[r2SCAN+rVV10] hydroxyl-terminated cubic bixbyite In2O3(111) carrying 3.4 bridging OH groups per nm², after 0.6 OH groups per nm² were each replaced by one F, 1.78 nm² cell (remark: from a provisional projection): ICOHP_avg,before of retained In–O back bonds for surface In that ends up bonded to 1 added F = -3.42 eV, ICOHP_avg,after of retained In–O back bonds for surface In coordinated by 1 added F = -3.47 eV
[a collision-limit estimate on ωB97M(2)//PBE0-D3(BJ)] gas-phase reaction InCl2(SH) → InCl2 + SH (remark: not checked against measurements): log10(k∞,max/s⁻¹) at 200 °C = -15.1, log10(k∞,max/s⁻¹) at 300 °C = -9.4, log10(k∞,max/s⁻¹) at 400 °C = -5.4
[transition-state theory on r2SCAN+rVV10] bare (100) face of TiN, tricarbonyl(trimethylenemethane)ruthenium adsorbed on a full inhibitor layer of 1,2,4-triazole (bound by triazole → C2H2N3* + ½ H2; 5.6 per nm²), 1.78 nm² cell (remark: not checked against measurements; with estimated vibrations): Arrhenius activation energy E_a,des for desorption of the intact molecule, T = 250 °C = 0.54 eV, log₁₀ of the Arrhenius prefactor for desorption of the intact molecule, in s⁻¹, at 250 °C = 17.6, log10 of the molecular desorption rate constant in s⁻¹ at 150 °C = 11.1, log10 of the molecular desorption rate constant in s⁻¹ at 250 °C = 12.4
[ωB97M-V/SMD//B3LYP-D4] Si nitride Si-N bond cleavage by OH⁻ (Si(NH2)2(OH)-N(SiH3)2 cluster, aqueous phase), 3 further explicit waters, etchant at 1 mol/L, associative path (remark: this method missed its lab check): electronic energy of the reactant complex relative to the isolated reactants = -78.5 kJ/mol, electronic energy of transition state 1 (silicon–oxygen bond formation) referenced to the infinitely separated reactants = -21.7 kJ/mol, electronic energy of the intermediate adduct with respect to the isolated reactants = -65.4 kJ/mol, relative electronic energy of TS2 (Si-N scission, separated reactants as zero) = -29.1 kJ/mol, product complex (PC) electronic energy relative to infinitely separated reactants = -89.9 kJ/mol
[LAK on r2SCAN geometries] amorphous In-Ga-Zn oxide (In:Ga:Zn = 1:3:6), O atom (bonded to 2 Ga and 2 Zn at 1.88 to 2.05 Å), defect-free, quenched sample 4 (remark: such values missed their lab check; a learned potential made the glass): C_Q(¹⁷O) = 2.44 MHz
[r2SCAN+rVV10] Si46N32C26H28 model of a-SiCN:H at 21 at% H, one H2O molecule, at one cell's bottleneck, in a ring of 11 Si, 5 C and 6 N atoms, centred 1.71 Å from the nearest atom of the undisturbed glass, closest contact H to H 1.60 Å (remark: the glass is a bond-switching model; for the intact gas, which may also react with the glass): hopping distance for the barrier crossing = 3.6 angstrom, largest net host-atom displacement for the hop across the barrier = 0.5 angstrom, single-hop migration barrier from the shallower site (coarser settings) = 0.37 eV, single-jump E_a from the more stable side (coarser settings) = 0.51 eV
[rev-vdW-DF2] subsurface interstitial F under the Al-terminated γ-TiAl(110) surface, indices of the four-atom cell, 1.5 F atoms/nm², most stable site 2.15 to 5 Å deep (remark: this method missed its lab check on pure metals): F absorption energy relative to gas-phase HF − ½ H2 (negative = exothermic) = 0.86 eV, ΔE relative to on-surface F = 2.43 eV
[RPBE//r2SCAN+rVV10] Si(110), with one H on each top Si atom, etch step (*Si)(*SiH)2SiH + HF(g) + H2O(g) → (*SiH)2SiHF + *SiH + H2O(g) (HF breaking the Si-Si back bond, with H2O as the proton's relay), 1.25 nm² cell (remark: not checked against measurements): combined adsorption energy E_ads of both molecules in the pre-reaction complex (negative if favourable) = -0.27 eV, relative energy of the separated products (separated reactants = 0) = -0.34 eV, overall reaction energy at the best site identified (reactants and products both separated) = -0.41 eV, reaction energy before product desorption (relative to isolated reactants) = -0.35 eV, energy required to desorb the volatile reaction product = 0.01 eV